aqueous [Au(NH3)(H2O)3]³⁺ ion, square planar, S = 0 | B3LYP-D4/C-PCM with 12 explicit outer waters | avg. d(Au–NH3): 2.019 Å | Au–water bond distance (avg.): 2.015 Å | number of H-bonds donated to outer-shell waters: 8 | number of hydrogen bonds donated to the solute by outer-shell water molecules: 2
the aqueous cleavage of the Si-N bond of Si(NHSiH3)3-NH2 (a cluster model of silicon nitride) by HF with HCl, 3 further explicit waters, etchant at 1 mol/L, its parts already together, associative path | PBE0-D3(BJ)/SMD//B3LYP-D4 (remark: this method missed its lab check; the change with temperature is unreliable; ωB97M-V's Si-N barriers are far below those from measured etch rates) | log10(k_Eyring/s⁻¹) per bond at 80 °C with 1 mol/L pre-associated etchant: 7.0
amorphous WO3 with 4.1 OH/nm² (model of the native oxide on W), reaction Hf(NEtMe)4 → Hf(NEtMe)3* + NEtMe* (Hf(NEtMe)4 = tetrakis(ethylmethylamido)hafnium), 1.46 nm² surface unit cell, gas-phase pressure of 10 Pa | transition-state theory on optB88-vdW//r²SCAN+rVV10 (remark: r2SCAN+rVV10 missed its lab check on sticking probabilities; crowded by its periodic images; from a constrained structure, not a true saddle; one patch of a glass that a learned potential made; the product can fall back, so it assumes a further step that takes 1 s; with estimated vibrations) | log₁₀ of the net reaction rate per surface site (s⁻¹) at 150 °C, side reactions ignored: 4.1 | log₁₀ of the net reaction rate per surface site (s⁻¹) at 250 °C, side reactions ignored: 3.9 | log₁₀ of the net reaction rate per surface site (s⁻¹) at 350 °C, side reactions ignored: 1.1 | log₁₀ of the net reaction rate per surface site (s⁻¹) at 450 °C, side reactions ignored: -1.5
pristine surface of amorphous InGaZnO4, surface Ga atom (bonded to 4 O, and to O of the adsorbate; 2.2 Å below the adsorbate-free surface's top heavy atom) beside intact adsorbed MoO2Cl2, adsorbed at a surface density of 0.86 × 10¹⁴ per cm² | r²SCAN ΔSCF on r²SCAN+rVV10 geometries (remark: its lab check passed, but had no case like this; one small patch, and a learned potential made the glass; partly dissociated, with a bond stretched by over 18%; at best metastable, as a reacted form is lower) | XPS chemical shift of Ga 2p3/2 from the substrate component: 0.60 eV | Ga 2p3/2 initial-state shift vs. the substrate line: 0.36 eV | final-state component of the Ga 2p3/2 CLS (referenced to the substrate line): 0.24 eV
a single Cu adatom on Ta(110) with Ru in a quarter of its top layer | r²SCAN+rVV10 (remark: the added element's arrangement is assumed) | adatom–Ta bond length (shortest) at the lowest-barrier diffusion transition state: 2.49 Å | h_TS of the easiest hop (zero at the clean surface's outermost atom): 2.02 Å | q_Bader(TS), lowest-barrier hop: -0.38 e | abs(μ_spin) on the adatom (Hirshfeld, easiest-hop saddle): 0.00 μB
free-standing HfO2 slab (parent phase: tetragonal P42/nmc, orientation: (112), cation layers: 8), indices for (a, b, c) = (3.6, 3.6, 5.2) Å, 4 H2O(ads) per 36 Å² on each side | one-shot HSE06 on r²SCAN+rVV10 orbitals and geometries (remark: the same calculation in r2SCAN+rVV10 missed its lab check; it may have no barrier to the lower form; only metastable) | surface energy σ (mean of both faces, relative to the crystal and free H2O at 0 K): -0.5 J m-2 | average adsorption energy E_ads per H2O molecule, referenced to the clean slab (negative if favourable): -1.241 eV
polar o-phase of Hf0.5Zr0.5O2 (Pca2₁), Hf16Zr16O64 SQS supercell, one configuration, matched to the polar phase's (111) plane at +1% biaxial strain, own lowest-energy orientation | r²SCAN+rVV10 (remark: not checked against measurements) | smallest pseudocubic lattice constant: 5.061 Å | intermediate pseudocubic lattice parameter: 5.080 Å | largest of the three pseudocubic cell lengths: 5.274 Å
post-reactive complex for MoOCl4 + AlI3 → MoOCl3I + AlClI2 (ligand exchange, gas phase), in the singlet electronic state | PW6B95-D3(BJ)//ωB97X-D3(BJ) (remark: not checked against measurements) | enthalpy minus the summed enthalpies of the isolated reactants, all at 298 K: -110.0 kJ mol⁻¹